r2SCAN+rVV10 shifted to the HSE06 gap gives Rb4Ce3S8 in R-3m a computed energy difference ΔE (absorption onset minus band gap) of 0.13 eV, a photon energy hν at the 10 per micron onset of direct absorption of 2.56 eV, an absorption coefficient at 589 nm from direct transitions of 1.4 per μm and a η_max of an ideal 0.5 μm thick solar cell (direct transitions only) of 19.5 %.
In the lab, CdI2 (phase not stated) shows a refractive index of 2.7 (at 600 nm), an electronic permittivity of 4.3 (along c, infrared reflectivity) and a size of the birefringence of 0.3 (single crystal, at 400 nm, approximate, uniaxial negative, near absorption threshold). r2SCAN+rVV10 shifted to the HSE06 gap predicts that CdI2 in R-3m has a long-wavelength refractive index of 2.23, an electronic contribution to the dielectric constant of 4.99, a real part of the complex refractive index at 589 nm of 2.34, a long-wavelength Δn of 0.028, a birefringence value (Δn) at λ = 589 nm of 0.029 and a νd of 15.